C7H11NO4 (P21), at 2 GPa by rVV10 => hole effective mass mh* harmonically averaged over directions 2.608 mₑ
Sr2NiPtO6 (P-3m1) by r2SCAN => hole effective mass mh* harmonically averaged over directions 2.634 mₑ
La2SiO5 (C2/c), -3% biaxial strain in the (001) plane by HSE06 (remark: doubtful) => hole effective mass mh* harmonically averaged over directions 2.619 mₑ
Mg3Cd3S4Se2 (P3m1) by r2SCAN => hole effective mass mh* harmonically averaged over directions 0.526 mₑ
KInBiH (P3m1) by r2SCAN => hole effective mass mh* harmonically averaged over directions 0.093 mₑ
Sr6TeS4Se (C2/m) by PBEsol => hole effective mass mh* harmonically averaged over directions 0.482 mₑ
Zn2OS (Pmmn) by mTASK => hole effective mass mh* harmonically averaged over directions 0.594 mₑ
C7H5As (Pc) by r2SCAN+D3(BJ)-ATM (remark: doubtful) => hole effective mass mh* harmonically averaged over directions 1.809 mₑ
CaAt2 (P-3m1), +3% biaxial strain in the (0001) plane by LDA => hole effective mass mh* harmonically averaged over directions 0.548 mₑ
InAl3As2P2 (Pm) by r2SCAN => hole effective mass mh* harmonically averaged over directions 0.295 mₑ
Pb4SnSe2Te3 (Imm2), +4.5% biaxial strain in the (010) plane by WC => hole effective mass mh* harmonically averaged over directions 0.194 mₑ
Mg2In2O5 (P63/mmc) by r2SCAN (remark: doubtful) => hole effective mass mh* harmonically averaged over directions 3.505 mₑ
Cd6S2SeTe3 (P3m1) by mTASK => hole effective mass mh* harmonically averaged over directions 0.354 mₑ
Ba3In2O6 (I4/mmm), -0.75% uniaxial strain along [100] by PBEsol => hole effective mass mh* harmonically averaged over directions 0.941 mₑ, E_strain 0.200 meV/atom, longitudinal stress in uniaxial tension (+) or compression (−) -0.421 GPa
SrAu2Se2 (C2/c) by r2SCAN => hole effective mass mh* harmonically averaged over directions 0.842 mₑ
Na4Cu2I5Cl (C2/m) by r2SCAN => hole effective mass mh* harmonically averaged over directions 1.064 mₑ
C4H12Br4FeP (F-43m), at 1 GPa by rVV10 => hole effective mass mh* harmonically averaged over directions 0.927 mₑ, maximum local spin moment 3.656 Bohr magnetons
C7H9NO2S (P1), +1.5% biaxial strain in the (100) plane, other dimensions held by r2SCAN+D3(BJ) (remark: doubtful) => hole effective mass mh* harmonically averaged over directions 5.142 mₑ
As2S2Se (R-3m) by HSE06+D3(BJ) (remark: doubtful) => hole effective mass mh* harmonically averaged over directions 0.358 mₑ
LaY3Hf4O14 (R-3m), -1.5% biaxial strain in the (0001) plane by vdW-DF2 (remark: doubtful) => hole effective mass mh* harmonically averaged over directions 0.800 mₑ
In2AlP2As (Cm) by r2SCAN => hole effective mass mh* harmonically averaged over directions 0.221 mₑ, GH 37.34 GPa, Young's modulus (Voigt–Reuss–Hill average) 95.33 GPa, polycrystalline Poisson's ratio ν (Hill average) 0.277, Vickers hardness (empirical model) 5.638 GPa
Na3Ba3As2Bi (P-62m), at 3 GPa by vdW-DF3-opt2 => hole effective mass mh* harmonically averaged over directions 0.249 mₑ
Y3GaO6 (Cmc21), +0.8% uniaxial strain along [100] by HSE06 (remark: doubtful) => hole effective mass mh* harmonically averaged over directions 1.792 mₑ
Cd3HgZn4Se8 (R3m), at 4.5 GPa by PBEsol (remark: doubtful: the gap is so narrow that the bands may be inverted) => hole effective mass mh* harmonically averaged over directions 0.160 mₑ
PbSnS2 (Amm2), +1% biaxial strain in the (001) plane, other dimensions held by HSE06 (remark: doubtful) => hole effective mass mh* harmonically averaged over directions 0.224 mₑ
GeH4 (I-43m) by SCAN+rVV10 (remark: doubtful) => hole effective mass mh* harmonically averaged over directions 1.112 mₑ
C4H4Cl2 (P-1), at 1.5 GPa by rSCAN => hole effective mass mh* harmonically averaged over directions 2.870 mₑ
LiTiNO (Pmmn) by r2SCAN => hole effective mass mh* harmonically averaged over directions 0.374 mₑ
C8H10Se4 (P21) by LDA => hole effective mass mh* harmonically averaged over directions 1.718 mₑ
K2PdS2 (Pbam) by PBEsol => hole effective mass mh* harmonically averaged over directions 1.260 mₑ, GH 16.34 GPa, Young's modulus (Voigt–Reuss–Hill average) 42.52 GPa, energy per atom referenced to the Immm structure 25.81 meV/atom, polycrystalline Poisson's ratio ν (Hill average) 0.301
Li4Sr4Bi3Sb (I4mm), +1.5% uniaxial strain along [100] by PBEsol => hole effective mass mh* harmonically averaged over directions 0.182 mₑ, E_strain 1.133 meV/atom, longitudinal stress in uniaxial tension (+) or compression (−) 0.845 GPa
LiCd2GaSe3S (Cc) by PBEsol => hole effective mass mh* harmonically averaged over directions 0.347 mₑ, configurational energy relative to the ordered Cm structure containing 67% unlike pairs 36.39 meV/atom